## Ga2Mn2S5 [P-3m1]
r²SCAN+rVV10 results
density: 3.83 g/cm3
formation energy with respect to competing phases: 15 meV per atom
energy of cohesion: 4.10 eV per atom
lab value: density = 3.73 g/cm³ (trigonal)

## Mn4ScN5 [I4/m]
DFT (r2SCAN) results
density: 5.75 g/cm3
formation energy with respect to competing phases: 32 meV per atom
energy of cohesion: 4.96 eV per atom
density of states at the Fermi level: 0.30 per eV per atom

## PbNbTa [P4/nmm]
DFT (r2SCAN) results
density: 12.52 g/cm3
energy of cohesion: 5.58 eV per atom
density of states at the Fermi level: 0.774 per eV per atom

## VAlSi7O18 [P1]
r²SCAN+rVV10 results
density: 2.72 g/cm3
formation energy with respect to competing phases: 24 meV per atom
energy of cohesion: 6.46 eV per atom